At the r2SCAN+U and HSE06 level, CoTiF6 in R-3 shows a wavenumber of the highest-lying longitudinal polar phonon of 720 cm^-1.